[PBE0-D3(BJ)//ωB97X-D3(BJ)] gaseous GeS2, name: germanium disulfide: vertical ionization energy = 9.91 eV